{"compound": "bare Cu(111) surface", "system": "ordered monolayer of the phosphonic acid C6H2F5O3P (R-PO(OH)2 → RPO3H* + ½ H2, R = pentafluorophenyl)", "method": "optB88-vdW on rev-vdW-DF2 geometries", "remark": "this kind of calculation missed its lab check", "packing density with the lowest energy per molecule (out of 2.6, 3.04 and 3.64) [molecules/nm²]": 3.64}
{"compound": "(-111) face of bare monoclinic HfO2", "system": "ordered monolayer of the thiol C12H26S (R-SH → RS* + H*, R = dodecyl, H* on a surface anion)", "method": "r2SCAN+rVV10 on rev-vdW-DF2 geometries", "remark": "this kind of calculation missed its lab check; at one density or more, protons moved, so the layer isn't quite the equation's product", "packing density with the lowest energy per molecule (out of 2.29 and 4.58) [molecules/nm²]": 2.29}